formula	symmetry	case	theory	remark	result
Mo at the Σ9 (221)[1-10] symmetric tilt grain boundary in fcc Ir	-	on Ir sites, solute coverage 4.51 atoms/nm²	LAK + Landauer transport	the same calculation in r2SCAN missed its lab check on pure metals' clean boundaries; may not be converged	excess specific resistance relative to the clean boundary 0.249 fΩ m²; RA product 0.923 fΩ m²; electron reflection coefficient R (mean) 64.0 %; specific Landauer conductance (per unit area) 0.6934 ×10¹⁵ S/m²
zincblende ZnS(110) surface with one H2S adsorbed per surface Zn atom and 1/3 of the molecules dissociated to SH + H	-	band of the torsion of SH bonded to Zn (mixed with the torsion of SH2 bonded to Zn; one mode per cell) at the reacting site before the step S-H* + MoO2Cl2 → S-MoO2Cl* + HCl, lateral cell size 1.2 nm²	r2SCAN+rVV10	less sure, as it couples to atoms that were held	harmonic frequency 424 cm-1; ν̃_harm with H replaced by ²H 302 cm-1
amorphous Ta2O5 with 4.7 OH groups/nm²	-	C atom (in C6H15O3Ti; bonded to 3 H and C; one of 4 alike) of the adsorbed product of the step O-Ti(OiPr)3* + H2O → O-Ti(OH)(OiPr)2* + iPrOH (earlier: Ti(OiPr)4 binds at O-H and loses OiPr as iPrOH), coverage = 0.79/nm2	PBEsol ΔSCF on r2SCAN+rVV10 geometries	its lab check passed, but had no case like this; one small patch, and a learned potential made the glass; the surface is metastable, as it has a lower form; the product may have lower forms	C 1s BE (vs. E_vac of the adsorbate-free surface, one-point calibration to experiment) 289.17 eV
reaction GeH2(GeH3)-GeH3 + OH⁻ (Ge-Ge cleavage, aqueous, Ge cluster model)	-	no explicit water beyond the model, etchant concentration 1 mol·L⁻¹, associative mechanism	PBE0-D3(BJ)/SMD//B3LYP-D4	this method missed its lab check; the change with temperature is unreliable; with so few waters the barrier may be far off; ωB97M-V's barriers for Ge and SiGe are far above those from measured etch rates	log10(k_Eyring/s⁻¹) per bond at 80 °C with 1 mol/L etchant 2.3
Cl adatom on Au(111)	-	-	r2SCAN+rVV10	-	d_min(adatom–Au) at the saddle point of the lowest-energy hopping path 2.58 Å; adatom z coordinate at the saddle point of the easiest hop, with the clean surface's topmost atom at z = 0 2.04 Å; Bader charge at the transition state of the lowest-barrier hop -0.45 e; absolute value of the Hirshfeld-projected spin moment on the adatom, easiest-hop TS 0.00 μB
amorphous SiOCN with 11% H (modelled as Si40O40N18C10H14)	-	reaction Si-C + HCl → Si-Cl + H-C of one molecule with one Si-C bond, at one 2.02 Å bond picked as typical, with the attacked Si bonded to 2 O and 2 C, and the leaving C to 4 Si at angles of 100°, 110° and 122° to the bond	r2SCAN+rVV10	the glass is a bond-switching model	calculated Γ-point band gap of the cell before the molecule is introduced 4.68 eV; calculated supercell band gap at Γ with the unreacted molecule nearby 4.77 eV; calculated cell bandgap at the Γ point after the reaction 4.48 eV
Si	-	complex formed by substitutional zinc and substitutional platinum (ZnSi–PtSi), charge -1, spin 1/2, about Cs symmetry, nucleus: Si with 4 Si at 2.35 to 2.36 Å, 5.9 Å from the atom with the most spin, mean of 2 alike	HSE06	sensitive to the k-mesh; the isotropic part lacks core polarization	isotropic part of the ²⁹Si hyperfine tensor -24.3 MHz; anisotropic part b of the silicon-29 hyperfine interaction (where A∥ = a + 2b) -3.51 MHz
Ge	-	complex formed by substitutional carbon and substitutional aluminum (CGe–AlGe), C_3v configuration in the -1 charge state, lattice constants fixed at measured values	HSE06	-	length of the Al–C bond at the defect center in a supercell of 64 lattice sites with single-k-point sampling 2.066 Å
monoclinic Ga2O3	-	complex formed by lithium at an interstitial site and an indium atom occupying a gallium lattice site (Li_{i}–In_{Ga}), charge +1, on the Ga site with 6 O at 1.94 to 2.07 Å, atom: In with 6 O at 2.07 to 2.21 Å, part of the defect	r2SCAN	-	ground-state partial charge on indium from Bader analysis 1.98 e
amorphous indium zinc oxide with an atomic In:Zn ratio of 1:2	-	Zn atom (bonded to 4 O; 3.43 Å from the defect) at interstitial H (charge -1; as a hydroxyl; nearest metals Zn at 2.3 Å, In at 2.4 Å, Zn at 2.5 Å, Zn at 2.6 Å and In at 3.1 Å)	LAK on r2SCAN geometries	such values missed their lab check; a learned potential made the glass; it may ionize in a larger cell; metals trap two of the electrons, and in HSE06 such forms are almost never as stable as charge +1; includes a lasting rearrangement of the glass; the sign means little, as η is near 1	nuclear quadrupole coupling constant C_Q of ⁶⁷Zn -8.0 MHz
a shorted capacitor of polar (Pca21) Hf0.5Zr0.5O2 (001) on Ti-ended TiN(111) and under Ta-ended TaN(111)	-	8 cation planes thick, ordered alloy, rock-salt TiN and rock-salt TaN strained to fit the film, abrupt single-domain model, polarization counted from cubic fluorite, polarized away from the top interface, planes counted from the interface that the polarization points away from	r2SCAN+rVV10	not checked against measurements; an electrode reconstructed; the film became distorted at an interface	avg. cation Bader charge, cation plane no. 7 2.54 e; avg. cation Bader charge, cation plane no. 8 1.96 e
beta-Si3N4	No. 176	complex formed by the nitrogen vacancy and a carbon atom occupying a nitrogen lattice site (VN–CN), N sites with 3 Si ligands, mean bond length 1.74 Å, and 3 Si ligands, mean bond length 1.74 Å, net spin moment 0 μB when the charge is -2 and 1 μB when it is -3	DD-r2SCAN	the pair isn't bound at some charges; such values missed their lab check	Franck–Condon shift dFC in charge state -2, from the geometry of charge state -3 0.97 eV; Huang–Rhys factor in charge state -2, starting from the geometry of charge state -3 15; ħΩ (charge -2, -2/-3 configuration coordinate) 55 meV; Franck–Condon shift dFC in charge state -3, from the geometry of charge state -2 0.87 eV; Huang–Rhys factor in charge state -3, starting from the geometry of charge state -2 15; ħΩ (charge -3, -2/-3 configuration coordinate) 51 meV
monoclinic ZrO2	-	complex formed by a niobium atom occupying a zirconium lattice site and a carbon atom occupying an oxygen lattice site (NbZr–CO), charge -2, spin 1/2, on the O site with 4 Zr at a mean 2.21 Å, about C1 symmetry, nucleus: Zr with 6 O at 2.08 to 2.30 Å and 1 C at 2.15 Å, 3.3 Å from the atom with the most spin	HSE06	hardly checked against measurements for such a metal; the isotropic part is numerically unsure by about 3 MHz; the isotropic part lacks core polarization	smallest-magnitude principal value of the ⁹¹Zr hyperfine tensor 5.11 MHz; A(⁹¹Zr) principal value (middle in magnitude) 5.53 MHz; ⁹¹Zr hyperfine interaction tensor eigenvalue of greatest magnitude 6.59 MHz
Cl_O defect in amorphous InGaZnO4	-	O site, pre-substitution d(O–Ga) = 1.93 Å, d(O–Zn) = 1.95 Å, d(O–Ga) = 1.97 Å	DD-PBE0	a learned potential made the glass; not checked against measurements; one site in one model	Fermi level, counted upwards from the conduction band minimum, at which the ion takes two electrons and parts into a neutral O vacancy and a distant ion (charge +1) 0.37 eV
hydroxylated wurtzite ZnO(0001), with 5.6 bridging OH per nm²	-	O atom (in HOZn; bonded to H and Zn, and to Zn of the surface) of the adsorbed product of the step O-ZnEt* + OH → O-Zn(OH)* + Et (earlier: ZnEt2 binds at O-H and loses Et as C2H6), coverage 0.92 per nm²	r2SCAN ΔSCF on r2SCAN+rVV10 geometries	its lab check passed, but had no case like this; the slab has an unscreened polarization field; the product may have lower forms	final-state contribution to the O 1s core-level shift relative to the substrate peak 1.18 eV
gas-phase protolysis Ru(CH2CHCH2)2(cod) + N2H4 → Ru(CH2CHCH2)(NH2NH)(cod) + CH3CHCH2	-	cod: 1,5-cyclooctadiene	PBE0-D3(BJ)//ωB97X-D3(BJ)	the same calculation in ωB97M-V missed its lab check on activation energies; a far lower saddle may exist	ΔH‡(298 K) relative to separated reactants on the singlet surface 80.8 kJ mol⁻¹
the aqueous cleavage of the Si-N bond of Si(NH2)(OH)2-NHSiH3 (a cluster model of silicon nitride) by H2PO4⁻	-	3 further explicit waters, etchant at 1 mol/L, associative path	ωB97M-V/SMD//B3LYP-D4	this method missed its lab check	Gibbs free energy of the product complex relative to the separated reactants at 25 °C -24.2 kJ mol⁻¹
vitreous LaAlO3	-	one Ar atom, at one cell's bottleneck, in a ring of 4 Al, 2 La and 6 O atoms, centred 1.13 Å from the nearest atom of the undisturbed glass, closest contact Ar to O 2.59 Å	r2SCAN on r2SCAN+rVV10 geometries	not checked against measurements; a learned potential made the glass; bonds of the glass change	gas permeation barrier, taken as the maximum insertion energy along the easiest path through the glass with respect to the free gas 3.90 eV
reaction C2* → 2 C* on Al/Co-terminated CoAl(110) precovered with 14.3 Al per nm²	-	simulation cell of 0.91 nm² in the surface plane	RPBE//rev-vdW-DF2	the barrier may be too high, as the path starts above the reactants' lowest state; the surface itself rearranges	transition-state energy relative to that on the clean surface, both referenced to the gas phase -0.19 eV
NH/TiN(111) (1 ML, bulk-continuation N sites)	-	surface N atom (bonded to 2 H and 3 Ti; donating 2 H bonds to N; 0.2 Å above the adsorbate-free surface's top heavy atom) beside intact adsorbed CO, coverage = 1.08/nm2	PBEsol ΔSCF on r2SCAN+rVV10 geometries	its lab check passed, but had no case like this; an idealized termination; a bond of the surface opens	EB(N 1s) (EF = 0, calibrated to one experimental line) 398.40 eV; XPS chemical shift of N 1s from the substrate component 0.96 eV
Si0.5Ge0.5(100) decorated with OH on each dimer's Si atom and H on its Ge atom, zigzag along the row	-	band of the symmetric C-H stretch of CH3 bonded to Si (3 modes per cell) at the reacting site after the step O-H* + SiMe3(NMe2) → O-SiMe3* + HNMe2, lateral cell size 1.2 nm²	r2SCAN+rVV10	not checked against measurements; one random arrangement of the alloy; the product may have lower forms	IR intensity per cell from the dynamic dipole normal to the surface 3.3 km/mol
the aqueous cleavage of the Si-O bond of Si(OH)3-OH by water	-	2 further explicit waters, in pure water, associative path	DLPNO-CCSD(T)/CBS//B3LYP-D4 plus ωB97M-V/SMD solvation	this method missed its lab check	Gibbs energy change ΔG for forming the prereaction complex from the separated reactants at 25 °C 17.0 kJ mol⁻¹; free energy ΔG of the reaction intermediate referenced to infinitely separated reactants (adduct, 25 °C) 107.2 kJ mol⁻¹; Gibbs free energy of the product complex relative to the separated reactants at 25 °C 13.2 kJ mol⁻¹
initially bare tetragonal SrTiO3(001), SrO-ended, after replacing 5.0 O per nm² by 2 Cl each	-	reaction O(surface) + 2 HCl(g) → 2 Cl(surface) + H2O(g), 1.21 nm² cell	HSE06//r2SCAN+rVV10	not checked against measurements; a rebuilt layer, which a real surface needn't reach	mean ΔE_rxn from zero up to this coverage -2.43 eV; mean ΔE_rxn from 2.5 nm⁻² up to this coverage -1.78 eV
first transition state in the aqueous cleavage of the Ge-Si bond of Ge(OH)2-Si on an edge of a ten-atom cage cut from silicon and capped with H, as on a (100) face, with Si elsewhere (a cluster model of SiGe) by HF2⁻	-	3 further explicit waters, etchant at 1 mol/L, associative path; at this point: Ge-F forms	ωB97M-V/SMD//B3LYP-D4	-	Wiberg bond index (WBI) for the Ge-Si bond to the departing group 0.93; IAO partial charge of the central Ge 0.89 e; q_IAO(leaving Si) 0.05 e; Wiberg bond index of the forming Ge–F bond 0.08